First-principles data

Within PBEsol, Ge substituting for Si (next to 4 Hf and 4 Si) in C49 HfSi2 (Cmcm) (25% Ge) is found to have a density of states within about 0.4 eV of the Fermi energy of 0.260 states/eV per atom.
Within EAM (force field), a TiMo(010) slab (Cmmm) (11.6 Å thick layer) is found to have a surface energy γ of 1.76 J/m^2.